Simulation summary

Ga$_{4}$Al$_{2}$PAs$_{5}$ [R3, No. 146], neutral aluminum vacancy (site 2 of 2), 48-atom simulation cell, with respect to the elemental phases
functional: r2SCAN+rVV10
E$_{f}$: 4.18 eV

LuScS2Br2, neutral Lu-on-Sc antisite in a sheet, 36-atom cell, from the pure elements
functional: r2SCAN+D3(BJ)
remark: doubtful: it includes the strain energy of another functional's geometry
E$_{f}$: -0.44 eV

Sn$_{3}$Ge$_{5}$Se$_{3}$Te$_{5}$ [Pm, No. 6], neutral tin self-interstitial, 32-atom simulation cell, with respect to the elemental phases
functional: DFT (r2SCAN)
remark: doubtful: it includes the strain energy of another functional's geometry
E$_{f}$: 1.63 eV

CsLaIn2Br6 [R3], neutral Br vacancy (2-fold site), 30-atom cell, from the pure elements
functional: hybrid DFT (HSE06)
remark: doubtful: it includes the strain energy of another functional's geometry
E$_{f}$: 3.34 eV

Mg$_{5}$RhCu$_{4}$ [P4/mmm, No. 123], neutral magnesium-on-copper antisite defect (14-fold site), 40-atom simulation cell, with respect to the elemental phases
functional: DFT-PBEsol
E$_{f}$: 0.41 eV

In4NP2As [Pmm2], neutral In vacancy (next to 2 As and 2 P), 32-atom cell, from the pure elements
functional: PET-OMat-S (machine-learned potential)
E$_{f}$: 3.01 eV

MgScAu$_{2}$Si$_{2}$ [P$\bar{6}$m2, No. 187], neutral silicon vacancy, 24-atom simulation cell, with respect to the elemental phases
functional: DFT (r2SCAN)
E$_{f}$: 1.73 eV

PtNi5Al6 [Pmmm], neutral Pt-on-Al antisite (next to 6 Al, 6 Ni and 2 Pt), 24-atom cell, from the pure elements
functional: DFT (LDA)
remark: doubtful: it includes the strain energy of another functional's geometry
E$_{f}$: 0.67 eV

Mg$_{2}$Zn$_{3}$S$_{4}$Se [Cm, No. 8], neutral sulfur vacancy (site 4 of 4), 30-atom simulation cell, with respect to the elemental phases
functional: DFT (r2SCAN)
E$_{f}$: 4.38 eV

Hf$_{2}$ZrGeO$_{8}$ [I$\bar{4}$2m, No. 121], neutral hafnium self-interstitial, 24-atom simulation cell, with respect to the elemental phases
functional: DFT-PBEsol
E$_{f}$: 3.21 eV

RhPdGa [I4mm, No. 107], neutral rhodium-on-gallium antisite defect, 27-atom simulation cell, with respect to the elemental phases
functional: r2SCAN+SOC
E$_{f}$: 2.19 eV

MgSc$_{2}$Zn [P4/mmm, No. 123], neutral magnesium vacancy, 32-atom simulation cell, with respect to the elemental phases
functional: DFT-PBEsol
E$_{f}$: 1.74 eV